{"compound": "AgGe3Te4", "space_group": "Pm", "system": "(111)-oriented surface", "method": "r2SCAN+rVV10", "γ_surf [J/m²]": 0.43}
{"compound": "Ga2TeS2", "space_group": "I4_1md", "system": "(101)-oriented surface", "method": "r²SCAN", "remark": "may be polar", "γ_surf [J/m²]": 0.53}
{"compound": "Sc5SbTe5", "space_group": "C2/m", "system": "(010)-oriented surface", "method": "r²SCAN", "γ_surf [J/m²]": 0.36}
{"compound": "NaIn2Ga", "space_group": "P4/mmm", "system": "(221)-oriented surface", "method": "r2SCAN+rVV10", "γ_surf [J/m²]": 0.51}
{"compound": "C5N4", "space_group": "I-43m", "system": "(310)-oriented surface", "method": "r²SCAN", "γ_surf [J/m²]": 0.10}
{"compound": "PrAg2Si2", "space_group": "I4/mmm", "system": "(112)-oriented surface", "method": "r²SCAN", "γ_surf [J/m²]": 1.17}
{"compound": "CaGaN", "space_group": "P4/nmm", "system": "(110) surface", "method": "r²SCAN", "γ_surf [J/m²]": 0.63}
{"compound": "LiCaP", "space_group": "Pnma", "system": "(010)-oriented surface", "method": "r²SCAN", "γ_surf [J/m²]": 0.90}